First-principles data

According to HSE03, NbRu3TaTi (space group P4mm, tetragonal) has a density of states within about 0.2 eV of the Fermi level of 0.626 states/eV per atom.
According to r2SCAN+rVV10, O(N) in AgBa2NRh (space group P4/mmm, tetragonal) (1 in every 6 substituted) has a density of states within about 0.4 eV of the Fermi level of 0.386 states/eV per atom.
According to rev-vdW-DF2, neutral N(i) in Ca3Cu4 (space group R-3, rhombohedral) (supercell of 28 atoms) has a density of states within about 0.4 eV of the Fermi level of 0.458 states/eV per atom.
According to r²SCAN, FeGaMnNi (110) (space group F-43m, cubic) (8.0 Å thick layer) (remark: doubtful: it includes the strain energy of another functional's geometry) has a surface energy of 1.92 J/m².